the study of doping limits (r2SCAN, against HSE06's band edges) predicts that Cu₂AlBS₄ (I4̄) has a p-type doping limit above the valence-band top of -0.24 eV and a n-type doping limit below the conduction-band bottom of 1.54 eV.